Computed values

compound  symmetry  system  functional  remark  result
RuAl5  P-62m, No. 189  -  PBEsol+DMFT  -  largest long-lived d-shell local moment in the paramagnetic state 0.046 Bohr magnetons; largest instantaneous d-shell moment m_inst 1.424 Bohr magnetons; effective mass enhancement 1.039
A15 V3Sn  Pm-3n, No. 223  -  PBEsol+DMFT  -  largest long-lived d-shell local moment in the paramagnetic state 0.400 Bohr magnetons; largest instantaneous d-shell moment m_inst 1.958 Bohr magnetons; effective mass enhancement 1.425
FeAlGe  P4/nmm, No. 129  +6.75% shear strain between [110] and [001]  PBEsol+DMFT  -  largest long-lived d-shell local moment in the paramagnetic state 0.251 Bohr magnetons; largest instantaneous d-shell moment m_inst 1.657 Bohr magnetons; effective mass enhancement 1.332
TaRuSi  Cmcm, No. 63  -  PBEsol+DMFT  -  largest long-lived d-shell local moment in the paramagnetic state 0.075 Bohr magnetons; largest instantaneous d-shell moment m_inst 1.463 Bohr magnetons; effective mass enhancement 1.075
MgCoO2  P4/mmm, No. 123  -  PBEsol+DMFT  not the ground state  largest long-lived d-shell local moment in the paramagnetic state 2.863 Bohr magnetons; largest instantaneous d-shell moment m_inst 2.885 Bohr magnetons
MnCuZn6  P4/mmm, No. 123  +1% biaxial strain in the (001) plane  PBEsol+DMFT  -  largest long-lived d-shell local moment in the paramagnetic state 2.762 Bohr magnetons; largest instantaneous d-shell moment m_inst 3.026 Bohr magnetons
Ru2AlSi2  P-3m1, No. 164  -  PBEsol+DMFT  -  largest long-lived d-shell local moment in the paramagnetic state 0.080 Bohr magnetons; largest instantaneous d-shell moment m_inst 1.386 Bohr magnetons; effective mass enhancement 1.099
Co4N  Pm-3m  -3% biaxial strain in the (111) plane  PBEsol+DMFT  -  largest long-lived d-shell local moment in the paramagnetic state 1.685 Bohr magnetons; largest instantaneous d-shell moment m_inst 1.905 Bohr magnetons; effective mass enhancement 3.067
Mn3ZnC  Pm-3m, No. 221  +2.4% biaxial strain in the (110) plane, other dimensions held  PBEsol+DMFT  -  largest long-lived d-shell local moment in the paramagnetic state 3.015 Bohr magnetons; largest instantaneous d-shell moment m_inst 3.296 Bohr magnetons
TiNbGe2Si2  C2, No. 5  -  PBEsol+DMFT  -  largest long-lived d-shell local moment in the paramagnetic state 0.098 Bohr magnetons; largest instantaneous d-shell moment m_inst 1.719 Bohr magnetons; effective mass enhancement 1.082
Mn3Pt  Pm-3m  +3% biaxial strain in the (110) plane  PBEsol+DMFT  -  largest long-lived d-shell local moment in the paramagnetic state 2.773 Bohr magnetons; largest instantaneous d-shell moment m_inst 3.176 Bohr magnetons
HfRuIrAl  F-43m, No. 216  -  PBEsol+DMFT  -  largest long-lived d-shell local moment in the paramagnetic state 0.017 Bohr magnetons; largest instantaneous d-shell moment m_inst 1.405 Bohr magnetons
CuHfN2  P3m1, No. 156  -  PBEsol+DMFT  -  largest long-lived d-shell local moment in the paramagnetic state 0.020 Bohr magnetons; largest instantaneous d-shell moment m_inst 0.421 Bohr magnetons; effective mass enhancement 1.006
Hf2Mo  P-3m1, No. 164  -  PBEsol+DMFT  -  largest long-lived d-shell local moment in the paramagnetic state 0.108 Bohr magnetons; largest instantaneous d-shell moment m_inst 1.764 Bohr magnetons; effective mass enhancement 1.044
Pd2CuZn  P-1  -  PBEsol+DMFT  -  largest long-lived d-shell local moment in the paramagnetic state 0.012 Bohr magnetons; largest instantaneous d-shell moment m_inst 0.568 Bohr magnetons; effective mass enhancement 1.016
TiMo5  P-1, No. 2  -  PBEsol+DMFT  -  largest long-lived d-shell local moment in the paramagnetic state 0.099 Bohr magnetons; largest instantaneous d-shell moment m_inst 1.752 Bohr magnetons; effective mass enhancement 1.104